Task: estimate the DFT-r2SCAN result for a (001)-oriented vanadium(IV) oxide surface (space group P4/nmm, No. 129).
Answer: surface energy σ 0.29 J/m²